DFT results

## bare Co(0001) versus methylated amorphous SiO2 (a model of SiOCH), with 2.8 Si-CH3 and 1.4 OH per nm², initial uptake of bis(ethylcyclopentadienyl)ruthenium after the inhibitor ethanol (100 Pa; a layer with a one-molecule gap in each cell wherever it stays), precursor at 10 Pa
transition-state theory on r2SCAN+rVV10 (no better than guessing on published processes) results
remark: this method missed its lab check on sticking probabilities; first steps on ideal surfaces, not a film's selectivity; one patch of a glass that a learned potential made; the slab may have a lower form; this approach missed its lab check on selectivity; uptake on Co(0001) is rough; uptake on SiOCH is rough
log10 uptake rate on Co(0001) minus log10 uptake rate on SiOCH at 250 °C: 5.9
log10 uptake rate on Co(0001) minus log10 uptake rate on SiOCH at 350 °C: 4.1